Simulation summary

crystal, space group, system, theory, remark, result
Cu3MgFe2O8, C2/m, temperature: 300, HSE06, without scattering by spins, "HSE06 BTE lattice thermal conductivity κL in the best-conducting direction at 300 K 27.49 W m⁻¹ K⁻¹; direction-averaged LTC in the isotopically pure limit at 300 K (phonon BTE at the HSE06 level) 25.14 W m⁻¹ K⁻¹; κph(300 K) along a from HSE06 Boltzmann transport calculations 22.21 W m⁻¹ K⁻¹; BTE-calculated LTC along the b axis at 300 K using HSE06 27.49 W m⁻¹ K⁻¹; component of the lattice thermal conductivity tensor along c at 300 K (DFT-HSE06, BTE) 24.65 W m⁻¹ K⁻¹"
AgCd2AlS4, I-42m, -, HSE06, -, HSE06 BTE lattice thermal conductivity κL in the best-conducting direction at 300 K 2.87 W m⁻¹ K⁻¹
La2MgO12Sr2Zr3, "P1, triclinic", temperature: 300, HSE06, -, "HSE06 BTE lattice thermal conductivity κL in the best-conducting direction at 300 K 3.18 W m⁻¹ K⁻¹; direction-averaged LTC in the isotopically pure limit at 300 K (phonon BTE at the HSE06 level) 3.02 W m⁻¹ K⁻¹; τ_4ph⁻¹/τ_tot⁻¹ for heat-carrying phonons at T = 300 K (HSE06, Boltzmann equation) 7.4 %; phonon mean free path at 50% cumulative lattice thermal conductivity at 300 K (BTE, HSE06) 50.0 nm; κph(300 K) along a from HSE06 Boltzmann transport calculations 2.74 W m⁻¹ K⁻¹; BTE-calculated LTC along the b axis at 300 K using HSE06 3.15 W m⁻¹ K⁻¹"